Task: estimate the SG4 result for Be4CdSe2Te3 (R3m) (remark: doubtful: it includes the strain energy of another functional's geometry).
Answer: heat of formation -0.40 eV per atom

Q: What does DFT-LDA give for Hf2ReRh (P4/mmm)?
A: The heat of formation is -0.74 eV per atom.

Task: estimate the HSE06+D3(BJ) result for InGaSb2 (R-3m).
Answer: calculated energy band gap 0.00 eV
Experimentally, Ga0.5In0.5Sb (alloy, F-43m) has a band gap of 0.34 eV.

Q: What does SOGGA11 give for V2Fe (P-3m1)?
A: The lowest zone-center optical phonon frequency (negative if imaginary) is 226.2 cm^-1.

Task: estimate the SevenNet-l3i5 (machine-learned potential) result for PdAu2Al4 (R-3m).
Answer: mean atomic volume 18.2 Å³ per atom

Q: What does LDA+U give for high tridymite (SiO2) (remark: doubtful)?
A: The hole effective mass (harmonic mean over directions) is 1.429 m_e.

Task: estimate the r²SCAN+rVV10 result for TiRuBr6 (P-31m) ((0001) biaxial strain, ε = -0.5%).
Answer: unit cell dimension a 6.440 angstrom, c 5.993 angstrom, density 4.847 g/cm³, average nearest-neighbour interatomic distance 2.516 angstrom, shortest center-to-vertex distance in the Ru coordination polyhedron 2.515 angstrom and maximum first-shell Ru–neighbour separation r_max 2.515 angstrom

Task: estimate the r2SCAN meta-GGA result for Mg4NiO5 (C2/m) (up-up-down magnetic order).
Answer: net magnetization 0.07 Bohr magnetons per atom